First-principles data

NaMg2InSe2S2 (Fmm2, No. 42)
functional: r²SCAN
E_form: -1.28 eV atom⁻¹

CdLaCuGa2 (I-4m2, No. 119)
functional: AM05
E_form: -0.42 eV atom⁻¹

Ba2PbS3 (P-3m1)
functional: HSE
remark: doubtful: it includes the strain energy of another functional's geometry
E_form: -1.72 eV atom⁻¹

Hg3ZnS4 (I-42m)
functional: GGA-PBEsol
E_form: -0.35 eV atom⁻¹

WNbAl10 (P312, No. 149)
functional: PET-OMat-S (machine-learned potential)
E_form: -0.19 eV atom⁻¹

CaTiF6 (Fm-3m, No. 225)
functional: HSE
E_form: -3.83 eV atom⁻¹

Hg2GeSiSb4 (I-4)
functional: mBEEF
E_form: 0.04 eV atom⁻¹

SiO2 (I-4, No. 82)
functional: MACE-MPA-0+D3(BJ) (machine-learned potential)
remark: doubtful
E_form: -2.98 eV atom⁻¹
measured: SiO2 (α-quartz, P3121): formation enthalpy -217.75 kcal/mol (298 K, fluorine bomb calorimetry)

CaPd2Sb (R-3m, No. 166)
functional: BEEF-vdW
E_form: -0.71 eV atom⁻¹

MgZnCd2S3Se (Cm)
functional: BEEF-vdW
E_form: -0.90 eV atom⁻¹

Zr4Fe2Ni2Bi3Sb (C2, No. 5)
functional: GGA-PBEsol
E_form: -0.51 eV atom⁻¹

A15 Nb3Si
functional: r2SCAN+D3(BJ)-ATM+SOC
E_form: -0.43 eV atom⁻¹

BeZn3Cd2S4Se2 (P1)
functional: r²SCAN
E_form: -0.92 eV atom⁻¹

Au3Ag2 (C2/m)
functional: HSE
E_form: -0.05 eV atom⁻¹

CaHf2Ir2 (I4/mmm, No. 139)
functional: HSE
E_form: -0.82 eV atom⁻¹

HfGaAl2 (I4/mmm, No. 139)
functional: r²SCAN
E_form: -0.45 eV atom⁻¹

ordered Sc4ZrZn0.5Hg0.5 (I4/mmm, No. 139)
functional: MS-PBEl
remark: doubtful: it includes the strain energy of another functional's geometry
E_form: -0.14 eV atom⁻¹

Zr2NbAu (P4/mmm, No. 123)
functional: HSE
remark: doubtful: it includes the strain energy of another functional's geometry
E_form: -0.26 eV atom⁻¹

ordered AgBr0.5I0.5 (P4_2cm, No. 101)
functional: r²SCAN
remark: doubtful: it includes the strain energy of another functional's geometry
E_form: -0.39 eV atom⁻¹

ordered GaP0.25As0.25Sb0.5 (I-4, No. 82)
functional: GGA-PBEsol
E_form: -0.22 eV atom⁻¹

ScCo3Al2 (P4/mmm, No. 123)
functional: HSE
E_form: -0.32 eV atom⁻¹

TiZrSnS6 (Cm, No. 8)
functional: LDA
remark: doubtful: it includes the strain energy of another functional's geometry
E_form: -1.15 eV atom⁻¹

Mg3ZrSc2Pd6 (Immm)
functional: r²SCAN
E_form: -0.80 eV atom⁻¹

ScIr3B2 (P6/mmm, No. 191)
functional: r2SCAN+SOC
E_form: -0.66 eV atom⁻¹

Ti3S5Se (P3m1, No. 156)
functional: GGA-PBEsol
remark: doubtful: it includes the strain energy of another functional's geometry
E_form: -1.24 eV atom⁻¹

Mg2B3 (C2/m, No. 12)
functional: RPA@r2SCAN
remark: doubtful: it includes the strain energy of another functional's geometry
E_form: 0.52 eV atom⁻¹

Sc3RuPt2 (P4/mmm, No. 123)
functional: GGA-PBEsol
E_form: -1.04 eV atom⁻¹

YLu3Zn2In2 (I4mm, No. 107)
functional: rev-vdW-DF2
remark: doubtful: it includes the strain energy of another functional's geometry
E_form: -0.41 eV atom⁻¹

hexagonal GaP
functional: HSE
remark: doubtful: it includes the strain energy of another functional's geometry
E_form: -0.50 eV atom⁻¹
measured: GaP (sphalerite, F-43m): formation enthalpy -24.4 kcal/mol (298 K, dissociation pressure)

HfTi2Pt4P4 (I-42m)
functional: PET-MAD-S 1.6 (machine-learned potential)
E_form: -0.89 eV atom⁻¹

Cs2K2Mg4SbAs3 (I4mm)
functional: PET-OMat-S+D3(BJ) (machine-learned potential)
E_form: -0.63 eV atom⁻¹

Ti2PtCuAl2 (P-6m2, No. 187)
functional: r2SCAN+SOC
E_form: -0.64 eV atom⁻¹